Calculated properties

Compound  System  Functional  Remark  Result
bare (110) face of AlAs  reaction H2S(g) → SH* + H* (dissociative adsorption; SH goes to the Al atom and H to the As atom) at two bonded surface atoms (bare Al and bare As), 1.36 nm² cell  r²SCAN+rVV10  charges from the smooth valence density  summed Bader charge of the atoms from the gas phase at the TS -0.45 e; Bader charge summed over the atoms from the gas phase, adsorbed products -0.95 e
bare MgO(100) slab  etch step COF2(g) → COF (on 1 Mg and 1 O) + F (on 2 Mg), with the surface's Mg-O parted (COF2 breaking its C-F bond), 1.41 nm² cell  r²SCAN+rVV10  the product is barely a minimum; charges from the smooth valence density  overall Bader (AIM) charge on the atoms of gas-phase origin with the products adsorbed on the surface -0.43 e
β-Si3N4(0001) surface with 6.0 NH2 groups and 6.0 NH groups per nm²  etch step (*N)2SiF2 + PF5(g) → (*N)SiF3 + *N(PF4) (PF5 breaking the Si-N back bond; once the site has reacted with 1 HF; the site also has a dative bond to *NH2), 1.50 nm² cell  r²SCAN+rVV10  charges from the smooth valence density  total Bader charge of the atoms that came from the gas (after the step, with any gaseous product gone) -0.36 e
bare (110) face of GaP  reaction Bi(CH3)3(g) → Bi(CH3)2* + CH3* (dissociative adsorption; Bi(CH3)2 goes to the P atom and CH3 to the Ga atom) at two bonded surface atoms (bare Ga and bare P), 1.25 nm² cell  r²SCAN+rVV10  charges from the smooth valence density  summed Bader charge of the atoms from the gas phase at the TS 0.16 e; Bader charge summed over the atoms from the gas phase, adsorbed products -0.01 e
bare anatase TiO2(101)  reaction Zr(NMe2)4 → Zr(NMe2)3* + NMe2* (dissociative adsorption), 1.16 nm² cell  r²SCAN+rVV10  crowded by its periodic images; the saddle covers only a later part of the step; charges from the smooth valence density  summed Bader charge of the atoms from the gas phase at the TS 0.42 e
bare monoclinic ZrO2(001) slab  etch step CH3F(g) → CH3 (on 1 O) + F (on 2 Zr) (CH3F breaking its C-F bond), 1.07 nm² cell  r²SCAN+rVV10  the surface is metastable, as it has a lower form; charges from the smooth valence density  sum of the Bader charges of the atoms from the gas phase at the TS -0.13 e; overall Bader (AIM) charge on the atoms of gas-phase origin with the products adsorbed on the surface -0.22 e
bare monoclinic HfO2(-111)  reaction ZnEt2 → ZnEt* + Et* (dissociative adsorption), 1.31 nm² cell  r²SCAN+rVV10  charges from the smooth valence density  summed Bader charge of the atoms from the gas phase at the TS 0.08 e; Bader charge summed over the atoms from the gas phase, adsorbed products 0.09 e
clean rutile SnO2(110) surface  etch step CH2F2(g) → CH2F (on 1 O and 1 Sn) + F (on 1 Sn) (CH2F2 breaking its C-F bond), 1.29 nm² cell  r²SCAN+rVV10  sensitive to the slab's thickness; charges from the smooth valence density  sum of the Bader charges of the atoms from the gas phase at the TS -0.03 e; overall Bader (AIM) charge on the atoms of gas-phase origin with the products adsorbed on the surface -0.13 e